Task: estimate the DD-PBE0 on HSE06 geometries result for a vanadium-for-Si substitution in sinoite (disilicon dinitride oxide) (charge -1, spin 1, about C1 symmetry, nucleus: N with 2 Si at 1.67 Å and 1 V at 1.95 Å, 1.95 Å from the atom with the most spin) (remark: the sign means little, as η is near 1).
Answer: CQ(¹⁴N) -1.29 MHz

Task: estimate the r²SCAN on HSE06 geometries result for the (B_Si + Mg_Si) complex in β-silicon nitride (charge 0, spin 1/2, about C1 symmetry, nucleus: N with 1 N at 1.44 Å, 1 Si at 1.85 Å and 1 Mg at 2.06 Å, with the most spin).
Answer: CQ(¹⁴N) -6.05 MHz and Voronoi atomic spin population ρ 0.707 electrons